{"formula": "cyclo[CCH2CH2CHCHCHCH2CH]* → cyclo[CCH2CH2CCHCH2CHCH]* + H* on Ir(100)", "xc": "harmonic transition-state theory on RPBE//rev-vdW-DF2", "log10 of the forward rate coefficient in s⁻¹ at 200 °C": 8.1, "log10 of the forward rate coefficient in s⁻¹ at 300 °C": 8.9, "log10 of the forward rate coefficient in s⁻¹ at 400 °C": 9.5, "common logarithm of the rate constant of the back reaction in s⁻¹ per site, at 300 °C and unit coverages": 6.7}
{"formula": "the reaction MoI4* → MoI3* + I* on Si-terminated tetragonal MoSi2(112) precovered with 7.3 H per nm²", "case": "1.24 nm² cell", "xc": "harmonic transition-state theory on RPBE//rev-vdW-DF2", "remark": "the surface itself rearranges; the layer rearranges into a higher form than its reference, and a lower one may exist; it may split as it lands; may be too fast, as any rise to the separated fragments isn't counted", "log10 of the forward rate coefficient in s⁻¹ at 200 °C": 10.7, "log10 of the forward rate coefficient in s⁻¹ at 300 °C": 11.0, "log10 of the forward rate coefficient in s⁻¹ at 400 °C": 11.2}
{"formula": "SiHN(CH2CH(CH3)(O))(CH3)2* → SiN(CH2CH(CH3)(O))(CH3)2* + H* on the Ni(111) surface", "xc": "harmonic transition-state theory on rev-vdW-DF2", "remark": "this method missed its lab check on barriers", "log10 of the forward rate coefficient in s⁻¹ at 200 °C": 10.4, "log10 of the forward rate coefficient in s⁻¹ at 300 °C": 10.9, "log10 of the forward rate coefficient in s⁻¹ at 400 °C": 11.3, "common logarithm of the rate constant of the back reaction in s⁻¹ per site, at 300 °C and unit coverages": 8.7}
{"formula": "reaction Rh(EtCp)(chd)* → Rh(cyclo[CH2CHCHCHCHCH])(EtCp)* + H* on Rh(111) precovered with 10.2 H per nm²", "case": "1.57 nm² cell, chd: 1,3-cyclohexadiene", "xc": "harmonic transition-state theory on r2SCAN+rVV10//rev-vdW-DF2", "remark": "the same calculation in rev-vdW-DF2 missed its lab check on clean surfaces' barriers; the slab's lower magnetic state isn't used; may be too fast, as any rise to the separated fragments isn't counted", "log10 of the forward rate coefficient in s⁻¹ at 200 °C": 6.7, "log10 of the forward rate coefficient in s⁻¹ at 300 °C": 7.8, "log10 of the forward rate coefficient in s⁻¹ at 400 °C": 8.6}
{"formula": "reaction Ru(cod)(CO)3* → Ru(CO)3* + cod* on Ru(0001) precovered with 1.3 cod per nm²", "case": "1.59 nm² cell, cod: 1,5-cyclooctadiene", "xc": "harmonic transition-state theory on rev-vdW-DF2", "remark": "this method missed its lab check on clean surfaces' barriers; an adsorbed state may be short-lived; only an estimate, as no saddle converged; may be too fast, as any rise to the separated fragments isn't counted", "log10 of the forward rate coefficient in s⁻¹ at 200 °C": -14.1, "log10 of the forward rate coefficient in s⁻¹ at 300 °C": -8.8, "log10 of the forward rate coefficient in s⁻¹ at 400 °C": -5.1}
{"formula": "reaction Al(iPr-amd)(CH3)2* → Al(iPr-amd)(CH3)* + CH3* on Al/Cu-terminated θ-CuAl2(101)", "case": "iPr-amd: N,N'-diisopropylacetamidinate", "xc": "harmonic transition-state theory on rev-vdW-DF2", "remark": "this method missed its lab check on barriers; an earlier saddle may be higher; no saddle was found on the path", "log10 of the forward rate coefficient in s⁻¹ at 200 °C": 9.9, "log10 of the forward rate coefficient in s⁻¹ at 300 °C": 10.6, "log10 of the forward rate coefficient in s⁻¹ at 400 °C": 11.0, "common logarithm of the rate constant of the back reaction in s⁻¹ per site, at 300 °C and unit coverages": 5.1, "common logarithm of the reaction probability per molecule striking the surface from the gas at 300 °C": -1.5}
{"formula": "reaction Mo(PhMe)2* → Mo(PhMe)* + PhMe* on Mo(110) precovered with 9.1 NH per nm²", "case": "periodic surface cell of 1.75 square nanometres", "xc": "harmonic transition-state theory on r2SCAN+rVV10//rev-vdW-DF2", "remark": "the same calculation in rev-vdW-DF2 missed its lab check on clean surfaces' barriers; the layer has a lower arrangement that the search missed; the path may rise further; only an estimate, as no saddle converged; may be too fast, as any rise to the separated fragments isn't counted", "log10 of the forward rate coefficient in s⁻¹ at 200 °C": 5.7, "log10 of the forward rate coefficient in s⁻¹ at 300 °C": 6.9, "log10 of the forward rate coefficient in s⁻¹ at 400 °C": 7.7}
{"formula": "CHCCHCHCHC(ads) → CHCHCHC(ads) + CHC(ads) on NiSi(010) (Ni–Si termination, axis order b < a < c)", "xc": "harmonic transition-state theory on r2SCAN+rVV10//rev-vdW-DF2", "remark": "the same calculation in rev-vdW-DF2 missed its lab check on barriers; the surface itself rearranges; a much lower path may exist", "log10 of the forward rate coefficient in s⁻¹ at 200 °C": -9.3, "log10 of the forward rate coefficient in s⁻¹ at 300 °C": -5.3, "log10 of the forward rate coefficient in s⁻¹ at 400 °C": -2.5, "common logarithm of the rate constant of the back reaction in s⁻¹ per site, at 300 °C and unit coverages": -1.2}
{"formula": "the reaction Al(N(CH3)2)(EtCp)* → Al(N(CH3)2)* + (EtCp)* on Al/Ru-terminated RuAl(110)", "xc": "harmonic transition-state theory on rev-vdW-DF2", "remark": "this method missed its lab check on barriers; an adsorbate's ring lies on the surface, and has nearly left its metal; the barrier may be far too high, as the top wasn't joined to the reactant; no saddle, as the path falls straight to the products", "log10 of the forward rate coefficient in s⁻¹ at 200 °C": 11.5, "log10 of the forward rate coefficient in s⁻¹ at 300 °C": 12.0, "log10 of the forward rate coefficient in s⁻¹ at 400 °C": 12.4}
{"formula": "elementary reaction Hacac* → acac* + H* at the Co/Si-terminated (110) face of CoSi2", "case": "Hacac: acetylacetone (enol), acac: acetylacetonate", "xc": "harmonic transition-state theory on RPBE//rev-vdW-DF2", "remark": "the reactant is unbound in this method, so this means little", "log10 of the forward rate coefficient in s⁻¹ at 200 °C": 9.4, "log10 of the forward rate coefficient in s⁻¹ at 300 °C": 10.1, "log10 of the forward rate coefficient in s⁻¹ at 400 °C": 10.7}
{"formula": "the reaction Co(CH3C(O)CHC(CH2)O)(acac)2* → Co(acac)2* + CH3C(O)CHC(CH2)O* on Co(0001)", "case": "acac: acetylacetonate", "xc": "harmonic transition-state theory on optB88-vdW//rev-vdW-DF2", "remark": "the same calculation in rev-vdW-DF2 missed its lab check on barriers; close to its periodic image, so may depend on the cell's size; only an estimate, as no saddle converged", "log10 of the forward rate coefficient in s⁻¹ at 200 °C": -1.8, "log10 of the forward rate coefficient in s⁻¹ at 300 °C": 0.4, "log10 of the forward rate coefficient in s⁻¹ at 400 °C": 2.0, "common logarithm of the rate constant of the back reaction in s⁻¹ per site, at 300 °C and unit coverages": -0.5}
{"formula": "elementary step Al(N(CH3)2)3* + Ti(CH3)Cl3* → Al(N(CH3)2)3Cl* + Ti(CH3)Cl2* over Al3Ti(110) with Al termination", "xc": "harmonic transition-state theory on r2SCAN+rVV10//rev-vdW-DF2", "remark": "the same calculation in rev-vdW-DF2 missed its lab check on barriers", "200 °C forward rate constant per site at unit coverages, log10(k/s⁻¹)": -2.1, "300 °C forward rate constant per site at unit coverages, log10(k/s⁻¹)": 0.6, "400 °C forward rate constant per site at unit coverages, log10(k/s⁻¹)": 2.6}
{"formula": "reaction Al(CH3CH(CH2)CH3)F2* → Al(CH3CH(CH2)CH3)F* + F* on Al-terminated D023-ZrAl3(110)", "xc": "harmonic transition-state theory on r2SCAN+rVV10//rev-vdW-DF2", "remark": "the same calculation in rev-vdW-DF2 missed its lab check on barriers", "log10 of the forward rate coefficient in s⁻¹ at 200 °C": 7.1, "log10 of the forward rate coefficient in s⁻¹ at 300 °C": 8.1, "log10 of the forward rate coefficient in s⁻¹ at 400 °C": 8.9, "common logarithm of the rate constant of the back reaction in s⁻¹ per site, at 300 °C and unit coverages": 10.5, "common logarithm of the reaction probability per molecule striking the surface from the gas at 300 °C": 0.0}